Simulation summary

Calculations on Mg substituting for Mn in MnAu4Al2 [I4/mmm] (1 in 4) with r²SCAN (remark: doubtful: it relaxed to a cell whose proportions differ from the given one's by over 8%) yield a near-Fermi-level density of states (DOS, window half-width ≈ 0.4 eV) of 0.333 states/eV per atom, a degree of spin polarisation around EF of -2.43 %, a net magnetic moment of the simulation cell (spin only) of 4.555 μ_B and a largest local spin magnetic moment μ_spin of 4.087 μ_B. Calculations on a neutral Mo vacancy (site 1 of 3) in Mo7RuN8 [P3m1] (32-atom cell) with r²SCAN yield a near-Fermi-level density of states (DOS, window half-width ≈ 0.4 eV) of 0.367 states/eV per atom. With LDA, we obtain for S on the Se site (SSe) (site 5 of 5) in SnPt4Se10 [P-3m1, No. 164] (2.5% S doping) (remark: doubtful: differences from other cells or methods may come from unequal k-meshes, smearings or other settings) a near-Fermi-level density of states (DOS, window half-width ≈ 0.4 eV) of 0.219 states/eV per atom. With optB88-vdW, we obtain for Zn on the Sn site (ZnSn) in Pd6AlSn2 [P-62m, No. 189] (25% Zn doping) a near-Fermi-level density of states (DOS, window half-width ≈ 0.4 eV) of 0.382 states/eV per atom.